Compound & Space group & System & Method & Result \\
\hline
cubic NiSiV & F$\bar{4}$3m, #216 & +3.38% shear, axes [001] and [110] & WC & mean density of states in a window of roughly ±0.2 eV centred on E$_{F}$ 1.313 states/eV per atom; Fermi velocity averaged over the Fermi surface 1.438 10⁵ m/s; spin polarization near E$_{F}$ 78.39 %; largest atomic spin magnetic moment 0.693 μB \\
hexagonal F$_{3}$LiTa & P6$_{3}$/mmc, #194 & under uniaxial strain of -2.4% in the [1$\bar{1}$00] direction & PBEsol & mean density of states in a window of roughly ±0.2 eV centred on E$_{F}$ 0.891 states/eV per atom; total energy per atom referenced to zero strain 0.152 meV/atom; uniaxial tensile stress (negative in compression) -0.098 GPa \\
trigonal BGaNP & P3m1, #156 & under 4 GPa pressure & vdW-DF-C09 & mean density of states in a window of roughly ±0.2 eV centred on E$_{F}$ 0.159 states/eV per atom; Fermi velocity averaged over the Fermi surface 12.12 10⁵ m/s \\
tetragonal Ag$_{2}$O$_{4}$PbPd & I$\bar{4}$m2, #119 & - & PBEsol & mean density of states in a window of roughly ±0.2 eV centred on E$_{F}$ 0.435 states/eV per atom \\